{"formula": "bare Al(111)", "case": "ordered monolayer of the phosphonic acid C18H39O3P (R-PO(OH)2 → RPO3H* + ½ H2, R = octadecyl), 4.15 molecules per nm², 2 per cell", "xc": "r²SCAN+rVV10 on rev-vdW-DF2 geometries", "remark": "not checked against measurements; a thicker slab binds a little more weakly", "reaction energy per molecule (from the uncoated surface and the gas, negative if favourable) [eV]": -3.89}
{"formula": "uncoated θ-TaN(0001) whose outermost layer is Ta", "case": "ordered monolayer of the phosphonic acid C6H7O3P (R-PO(OH)2 → RPO3H* + ½ H2, R = phenyl), molecular coverage 3.36 nm⁻², 1 per periodic cell", "xc": "optB88-vdW on rev-vdW-DF2 geometries", "remark": "not checked against measurements; the uncoated surface has a lower, rebuilt form; a packing that reacted further is lower, so the layer may not last", "reaction energy per molecule (from the uncoated surface and the gas, negative if favourable) [eV]": -3.43}
{"formula": "pristine (100) face of TiN", "case": "ordered monolayer of the carboxylic acid C12H22O2 (R-COOH → RCOO* + ½ H2, R = undec-10-enyl), molecular coverage 3.74 nm⁻², 1 per periodic cell", "xc": "optB88-vdW on rev-vdW-DF2 geometries", "remark": "not checked against measurements", "reaction energy per molecule (from the uncoated surface and the gas, negative if favourable) [eV]": -3.64}
{"formula": "4H-polytype SiC(0001) with every topmost Si atom bearing one OH", "case": "ordered monolayer of the aminosilane C16H34F3NSi (O-H* + R-SiMe2(NMe2) → O-SiMe2R* + HNMe2, R = 12,12,12-trifluorododecyl), molecular coverage 2.04 nm⁻², 1 per periodic cell", "xc": "r²SCAN+rVV10 on rev-vdW-DF2 geometries", "remark": "not checked against measurements; on the hexagonally stacked one of this polytype's two terraces; the reference surface relaxed to a lower form", "reaction energy per molecule (from the uncoated surface and the gas, negative if favourable) [eV]": -1.10}
{"formula": "bare tetragonal SrTiO3(001), TiO2-ended", "case": "ordered monolayer of the phosphonic acid C18H39O3P (R-PO(OH)2 → RPO3H* + H*, R = octadecyl, H* on a surface anion), 2.2 molecules per nm², 2 per cell", "xc": "optB88-vdW on rev-vdW-DF2 geometries", "remark": "not checked against measurements", "reaction energy per molecule (from the uncoated surface and the gas, negative if favourable) [eV]": -4.99}
{"formula": "pristine (10-10) face of AlN", "case": "ordered monolayer of the alcohol C4H10O (R-OH → RO* + H*, R = butyl, H* on a surface anion), molecular coverage 4.32 nm⁻², 2 per periodic cell", "xc": "BEEF-vdW on rev-vdW-DF2 geometries", "remark": "not checked against measurements", "reaction energy per molecule (from the uncoated surface and the gas, negative if favourable) [eV]": -3.15}
{"formula": "hydroxylated (1-102) surface of α-Al2O3, with 4.1 terminal and 4.1 bridging OH per square nanometre", "case": "ordered monolayer of the silanetriol C4H12O3Si (O-H* + R-Si(OH)3 → O-Si(OH)2R* + H2O, R = butyl), molecular coverage 4.11 nm⁻², 1 per periodic cell", "xc": "BEEF-vdW on rev-vdW-DF2 geometries", "remark": "not checked against measurements; the silanes aren't cross-linked", "reaction energy per molecule (from the uncoated surface and the gas, negative if favourable) [eV]": -1.55}
{"formula": "bare Nb(110) surface", "case": "ordered monolayer of the amine C8H19N (R-NH2 → RNH2*, R = octyl), molecular coverage 5.21 nm⁻², 2 per periodic cell", "xc": "optB88-vdW on rev-vdW-DF2 geometries", "remark": "not checked against measurements", "reaction energy per molecule (from the uncoated surface and the gas, negative if favourable) [eV]": -1.72}
{"formula": "bare Co(0001) surface", "case": "ordered monolayer of the phosphonic acid C12H24F3O3P (R-PO(OH)2 → RPO3H* + ½ H2, R = 12,12,12-trifluorododecyl), molecular coverage 4.76 nm⁻², 1 per periodic cell", "xc": "rev-vdW-DF2", "remark": "not checked against measurements", "reaction energy per molecule (from the uncoated surface and the gas, negative if favourable) [eV]": -2.56, "reaction energy per area (from the uncoated surface and the gas, negative if favourable) [eV/nm²]": -12.2, "work function of the uncoated surface [eV]": 5.22}
{"formula": "bare Ta(110) surface", "case": "ordered monolayer of the thiol C12H10S (R-SH → RS* + ½ H2, R = biphenyl-4-yl), molecular coverage 3.72 nm⁻², 2 per periodic cell", "xc": "optB88-vdW on rev-vdW-DF2 geometries", "remark": "not checked against measurements; a packing with broken molecules is lower, so the layer may not last", "reaction energy per molecule (from the uncoated surface and the gas, negative if favourable) [eV]": -3.54}
{"formula": "bare W(110) surface", "case": "ordered monolayer of the sulfonic acid C18H38O3S (R-SO3H → RSO3* + ½ H2, R = octadecyl), molecular coverage 4.04 nm⁻², 2 per periodic cell", "xc": "BEEF-vdW on rev-vdW-DF2 geometries", "remark": "not checked against measurements", "reaction energy per molecule (from the uncoated surface and the gas, negative if favourable) [eV]": -3.11, "work function of the uncoated surface [eV]": 5.07}
{"formula": "bare Pt(111) surface", "case": "ordered monolayer of the amine C8H19N (R-NH2 → RNH2*, R = octyl), molecular coverage 5 nm⁻², 1 per periodic cell", "xc": "optB88-vdW on rev-vdW-DF2 geometries", "remark": "not checked against measurements", "reaction energy per molecule (from the uncoated surface and the gas, negative if favourable) [eV]": -1.77}
{"formula": "unpassivated (110) face of rutile-structured SnO2", "case": "ordered monolayer of the phosphonic acid C12H11O3P (R-PO(OH)2 → RPO3H* + H*, R = biphenyl-4-yl, H* on a surface anion), molecular coverage 2.33 nm⁻², 1 per periodic cell", "xc": "BEEF-vdW on rev-vdW-DF2 geometries", "remark": "not checked against measurements; sensitive to the slab's thickness; protons moved, so the layer isn't quite the equation's product", "reaction energy per molecule (from the uncoated surface and the gas, negative if favourable) [eV]": -3.60}
{"formula": "unpassivated (110) face of rutile-structured TiO2", "case": "ordered monolayer of the amine C18H39N (R-NH2 → RNH2*, R = octadecyl), molecular coverage 2.61 nm⁻², 1 per periodic cell", "xc": "optB88-vdW on rev-vdW-DF2 geometries", "remark": "not checked against measurements; sensitive to the slab's thickness", "reaction energy per molecule (from the uncoated surface and the gas, negative if favourable) [eV]": -3.51}
{"formula": "pristine (100) face of TiC", "case": "ordered monolayer of the phosphonic acid C8H19O3P (R-PO(OH)2 → RPO3H* + ½ H2, R = octyl), molecular coverage 3.06 nm⁻², 2 per periodic cell", "xc": "BEEF-vdW on rev-vdW-DF2 geometries", "remark": "not checked against measurements", "reaction energy per molecule (from the uncoated surface and the gas, negative if favourable) [eV]": -1.81, "work function of the uncoated surface [eV]": 4.65}
{"formula": "bare Ru(0001) surface", "case": "ordered monolayer of the thiol C6H5F9S (R-SH → RS* + ½ H2, R = 1H,1H,2H,2H-perfluorohexyl), molecular coverage 3.17 nm⁻², 2 per periodic cell", "xc": "r²SCAN+rVV10 on rev-vdW-DF2 geometries", "remark": "not checked against measurements", "reaction energy per molecule (from the uncoated surface and the gas, negative if favourable) [eV]": -2.90, "work function of the uncoated surface [eV]": 5.17}
{"formula": "bare NiAl(110)", "case": "ordered monolayer of the carboxylic acid C7HF5O2 (R-COOH → RCOO* + ½ H2, R = pentafluorophenyl), 3.46 molecules per nm², 2 per cell", "xc": "optB88-vdW on rev-vdW-DF2 geometries", "remark": "not checked against measurements", "reaction energy per molecule (from the uncoated surface and the gas, negative if favourable) [eV]": -2.23}
{"formula": "bare hexagonal La2O3(0001)", "case": "ordered monolayer of the thiol C4H10S (R-SH → RS* + H*, R = butyl, H* on a surface anion), 4.99 molecules per nm², 2 per cell", "xc": "BEEF-vdW on rev-vdW-DF2 geometries", "remark": "not checked against measurements; includes a rearrangement of the surface", "reaction energy per molecule (from the uncoated surface and the gas, negative if favourable) [eV]": -0.60}
{"formula": "pristine (110) face of RuAl", "case": "ordered monolayer of the alcohol C18H38O (R-OH → RO* + ½ H2, R = octadecyl), molecular coverage 3.19 nm⁻², 2 per periodic cell", "xc": "rev-vdW-DF2", "remark": "not checked against measurements; r2SCAN+rVV10's magnetism here may be an artefact", "reaction energy per molecule (from the uncoated surface and the gas, negative if favourable) [eV]": -2.48, "reaction energy per area (from the uncoated surface and the gas, negative if favourable) [eV/nm²]": -7.9, "work function of the uncoated surface [eV]": 4.97}
{"formula": "bare Ni(111) surface", "case": "ordered monolayer of the phosphonic acid C12H27O3P (R-PO(OH)2 → RPO3H* + ½ H2, R = dodecyl), molecular coverage 3.21 nm⁻², 1 per periodic cell", "xc": "BEEF-vdW on rev-vdW-DF2 geometries", "remark": "not checked against measurements", "reaction energy per molecule (from the uncoated surface and the gas, negative if favourable) [eV]": -1.79, "work function of the uncoated surface [eV]": 5.28}
{"formula": "uncoated beta-Ga2O3(010)", "case": "ordered monolayer of the sulfonic acid C8H18O3S (R-SO3H → RSO3* + H*, R = octyl, H* on a surface anion), molecular coverage 4.37 nm⁻², 3 per periodic cell", "xc": "r²SCAN+rVV10 on rev-vdW-DF2 geometries", "remark": "not checked against measurements; the uncoated surface has a lower, rebuilt form", "reaction energy per molecule (from the uncoated surface and the gas, negative if favourable) [eV]": -3.63}
{"formula": "bare (001)-oriented monoclinic ZrO2 surface", "case": "ordered monolayer of the phosphonic acid C12H27O3P (R-PO(OH)2 → RPO3H* + H*, R = dodecyl, H* on a surface anion), molecular coverage 2.48 nm⁻², 2 per periodic cell", "xc": "rev-vdW-DF2", "remark": "not checked against measurements; the surface may rebuild to a lower form; protons moved, so the layer isn't quite the equation's product; includes a rearrangement of the surface", "reaction energy per molecule (from the uncoated surface and the gas, negative if favourable) [eV]": -4.39, "reaction energy per area (from the uncoated surface and the gas, negative if favourable) [eV/nm²]": -10.9}
{"formula": "bare Ti(0001) surface", "case": "ordered monolayer of the amine C10H6F17N (R-NH2 → RNH2*, R = 1H,1H,2H,2H-perfluorodecyl), molecular coverage 3.37 nm⁻², 1 per periodic cell", "xc": "BEEF-vdW on rev-vdW-DF2 geometries", "remark": "not checked against measurements; r2SCAN+rVV10's magnetism here may be an artefact; without spin, though the layer may be magnetic", "reaction energy per molecule (from the uncoated surface and the gas, negative if favourable) [eV]": -1.83}
{"formula": "bare Pd(111)", "case": "ordered monolayer of the phosphonic acid C10H6F17O3P (R-PO(OH)2 → RPO3H* + ½ H2, R = 1H,1H,2H,2H-perfluorodecyl), 2.54 molecules per nm², 1 per cell", "xc": "BEEF-vdW on rev-vdW-DF2 geometries", "remark": "not checked against measurements; r2SCAN+rVV10's magnetism here may be an artefact; without spin, though the layer may be magnetic", "reaction energy per molecule (from the uncoated surface and the gas, negative if favourable) [eV]": -1.16}